Q: What does CHGNet 0.3.0 (machine-learned potential) give for LiAlBiNbO6 (Pm) (remark: doubtful: it relaxed to a cell whose proportions differ from the given one's by over 8%; without LO-TO splitting)?
A: The top optical phonon is 732 cm-1.

Task: estimate the SevenNet-l3i5 (machine-learned potential) result for IrPdGe (P-62m) (remark: without LO-TO splitting).
Answer: top optical phonon 268 cm-1

Q: What does EAM (force field) give for iron palladium (FePd) (R-3m) (remark: without LO-TO splitting)?
A: The top optical phonon is 245 cm-1.

Task: estimate the GGA-PBEsol result for scandium tantalate (ScTaO<sub>4</sub>) (Cmmm) (-2% biaxial strain in the (100) plane) (remark: without LO-TO splitting).
Answer: top optical phonon 838 cm-1

Q: What does r2SCAN+rVV10 give for SbBN<sub>2</sub> (P-3m1) (remark: without LO-TO splitting)?
A: The top optical phonon is 759 cm-1.

Q: What does r2SCAN+D4 give for In2Te5 (I4/m) (remark: without LO-TO splitting)?
A: The top optical phonon is 194 cm-1.

Task: estimate the rev-vdW-DF2 result for AlPS4 (P-42c) (+2% biaxial strain in the (001) plane) (remark: without LO-TO splitting).
Answer: top optical phonon 559 cm-1

Task: estimate the r2SCAN+D3(BJ)-ATM result for Al<sub>4</sub>Se<sub>3</sub>S (P3m1) (+1% uniaxial strain along [11-20]) (remark: without LO-TO splitting).
Answer: top optical phonon 471 cm-1